crystal  space group  case  theory  remark  result
HfInPd2  P4/mmm  under biaxial strain of +1.6% in the (001) plane  r2SCAN meta-GGA  -  mean density of states in a window of roughly ±0.2 eV centred on EF 0.502 states/eV per atom; average Fermi velocity 4.032 10⁵ m/s; elastic strain energy 5.743 meV/atom; average in-plane stress (tensile positive) 3.090 GPa
bismuth tungstate  C2/m  uniaxial strain ε = -1.5% along [010]  r2SCAN meta-GGA  -  mh* (harmonic average over directions) 2.042 m_e; elastic strain energy 3.073 meV/atom; applied uniaxial stress (σ > 0 for tension) -4.613 GPa
AlMn2V3  P4/mmm  -  DFT (PBEsol)  -  mean density of states in a window of roughly ±0.2 eV centred on EF 0.809 states/eV per atom; Hill shear modulus 100.2 GPa; VRH Young's modulus 258.7 GPa; elastic tensor component C11 409.2 GPa; elastic tensor component C12 90.23 GPa; elastic tensor component C13 154.5 GPa
AlGa3Se3Te  P3m1  -  DFT-LDA  doubtful: it includes the strain energy of another functional's geometry  ΔHf -0.48 eV per atom